Q: What does r2SCAN+D4 give for Cu$_2$TeCl$_6$ [R$\bar{3}$]?
A: The formation enthalpy is -0.68 eV atom⁻¹.

Task: estimate the PBEsol result for the Sr-Ag-Ga compound SrAg$_5$Ga [I$\bar{4}$m2].
Answer: formation enthalpy -0.18 eV atom⁻¹

Task: estimate the SCAN result for the Sc-Cu-Ag compound ScCuAg [I4mm].
Answer: formation enthalpy -0.31 eV atom⁻¹

Task: estimate the LDA result for cadmium mercury selenide (CdHgSe$_2$) [R3m] (remark: doubtful: it includes the strain energy of another functional's geometry).
Answer: formation enthalpy -0.12 eV atom⁻¹

Task: estimate the MACE-MPA-0 (machine-learned potential) result for Ni2Al2Ge [P-3m1].
Answer: formation enthalpy -0.46 eV atom⁻¹

Task: estimate the PBEsol result for AlGa$_3$Sb$_3$As [Pm].
Answer: formation enthalpy -0.15 eV atom⁻¹

Task: estimate the rVV10 result for Pb2MgI6 [P-31m].
Answer: formation enthalpy -1.12 eV atom⁻¹

Task: estimate the r2SCAN result for the Nb-Rh-Co compound NbRhCo$_2$ [P4/mmm] (remark: doubtful: it includes the strain energy of another functional's geometry).
Answer: formation enthalpy -0.13 eV atom⁻¹